Q: What does LDA give for MgZnO2 (Cm) (uniaxial strain ε = -1.5% along [100])?
A: The average electron effective mass is 0.25 m₀.

Q: What does PBEsol+D3 give for NaCuH2O2 (C2)?
A: The average electron effective mass is 1.10 m₀.

Task: estimate the PBE result for ScBi2BO6 (R3).
Answer: average electron effective mass 1.14 m₀

Task: estimate the RPBE result for SiGe (I-4m2).
Answer: average electron effective mass 0.28 m₀

Q: What does PBE give for SiTeO4 (Cmmm)?
A: The average electron effective mass is 0.99 m₀.

Task: estimate the LDA result for MgCd2Zn3O6 (Cm) (ε_biax = +3.6% in the (100) plane).
Answer: average electron effective mass 0.10 m₀

Task: estimate the PW91 result for PbZnSeTe (P3m1).
Answer: average electron effective mass 0.31 m₀

Task: estimate the AM05 result for Li2HfMoO6 (R3) (remark: doubtful).
Answer: average electron effective mass 2.70 m₀

Task: estimate the PBEsol result for GeSi2N4 (Pm) (ε_biax = +0.75% in the (100) plane).
Answer: average electron effective mass 0.39 m₀

Q: What does PBEsol give for Sn3GeO8 (Immm) (+1.5% biaxial strain parallel to (100), zero out-of-plane strain)?
A: The average electron effective mass is 0.17 m₀.

Task: estimate the optB88-vdW result for WMoS4 (Pmma) (under 1 GPa pressure).
Answer: average electron effective mass 0.59 m₀

Task: estimate the PBE result for Sr2HfZrO6 (Fm-3m).
Answer: average electron effective mass 0.50 m₀